DFT results

Compound	Space group	System	Theory	Remark	a_iso(²⁷Al) [MHz]	b(²⁷Al) = (A_∥ − A_iso)/2 [MHz]
α-Al2O3	R-3c	Mo on Al's site, charge -1, spin 1, about C3 symmetry, nucleus: Al with 6 O at 1.80 to 1.99 Å, 3.49 Å from the atom with the most spin, mean of 3 alike	DFT-HSE06	the isotropic part lacks core polarization	8.57	0.74
wurtzite AlN	-	complex of a substitutional Li impurity at the Al site and a N vacancy defect, charge +2, spin 1/2, about Cs symmetry, nucleus: Al with 4 N at 1.86 to 1.90 Å, 1.9 Å from the atom with the most spin, mean of 2 alike	DD-PBE0 on HSE06 geometries	the isotropic part lacks core polarization	-25.9	1.04